DFT results

adsorbate-free Mo(110) against non-crystalline Si3N4 with 4.3 NH2 and 4.3 NH per square nanometre, initial uptake of bis(tert-butylimido)bis(dimethylamido)molybdenum after the inhibitor pyridine (100 Pa; a layer with a one-molecule gap in each cell wherever it stays), 10 Pa precursor partial pressure | transition-state theory on rev-vdW-DF2//r²SCAN+rVV10 (no better than guessing on published processes) (remark: this method missed its lab check on sticking probabilities; first steps on ideal surfaces, not a film's selectivity; one patch of a glass that a learned potential made; the limits are for a further step that takes 1 s or no time; the slab has a lower form; this approach missed its lab check on selectivity; uptake on Mo(110) is rough) | lower limit of the common logarithm of the Mo(110)-to-Si3N4 uptake-rate ratio at 150 °C -22.6 | lower limit of the common logarithm of the Mo(110)-to-Si3N4 uptake-rate ratio at 250 °C -18.5 | lower limit of the common logarithm of the Mo(110)-to-Si3N4 uptake-rate ratio at 350 °C -16.4 | upper bound on log10 of the uptake-rate ratio, Mo(110) to Si3N4, at 150 °C -18.6 | upper bound on log10 of the uptake-rate ratio, Mo(110) to Si3N4, at 250 °C -15.2 | upper bound on log10 of the uptake-rate ratio, Mo(110) to Si3N4, at 350 °C -12.9